Simulation summary

Compound  Symmetry  Case  Functional  Remark  Result
GaSb  #216  lattice Ga atom given an initial recoil energy, 7.57 eV transferred to an atom coordinated to 4 Sb, single event, 144 atoms per cell, 0 K, initial momentum along [0.27 -0.77 1], 48° off the direction to a bonded atom, Ga lying 4.2 Å downrange at a lateral offset of 1.1 Å  HSE06 on r²SCAN geometries  not checked against measurements  excess energy of the relaxed damaged cell over the undamaged cell 4.66 eV
WS2  -  recoiling W atom, 2H polytype, bonded to 6 S, 150-atom cell at 0 K, at r2SCAN+rVV10's lattice, kicked along [-1 0.52 0.48 0.11], 36° from pointing at a bonded neighbour, on a line that passes 0.9 Å from the W atom 3.0 Å ahead, one trajectory after a recoil of 35.7 eV  RPBE on r²SCAN geometries  not checked against measurements; run without spin, though a magnetic state lies lower  excess energy of the relaxed damaged cell over the undamaged cell 8.22 eV
Si2N2O  -  lattice N atom given an initial recoil energy, 200-atom sinoite supercell with a > b > c at 0 K, struck atom 3-fold coordinated by Si, momentum along [0.71 -0.33 1], at 32° to the direction of a bonded atom, initial line of flight passing 0.9 Å from the Si atom 1.4 Å ahead  r²SCAN molecular dynamics  not checked against measurements  stored energy of the relaxed damage for a recoil energy of 29.7 eV 9.92 eV
HfO2  -  lattice Hf atom given an initial recoil energy, baddeleyite-type P2_1/c (a < b < c, β = 99°), 7-fold coordinated by O, 192 atoms, T = 0 K, PKA direction [-1 0.71 -0.52], 22° from the direction toward a bonded neighbour, passing 0.8 Å from the O atom 4.9 Å ahead, one run at E_PKA = 32.6 eV  RPBE on r²SCAN geometries  not checked against measurements  excess energy of the relaxed damaged cell over the undamaged cell 4.81 eV
Sb2Te3  -  recoiling Te atom, tetradymite structure, bonded to 6 Sb, 140-atom cell at 0 K, at r2SCAN+rVV10's lattice, kicked along [0.66 -1 0.34 -0.02], 48° from pointing at a bonded neighbour, on a line that passes 0.9 Å from the Te atom 4.2 Å ahead, one trajectory after a recoil of 15.7 eV  RPBE on r²SCAN geometries  not checked against measurements  excess energy of the relaxed damaged cell over the undamaged cell 3.48 eV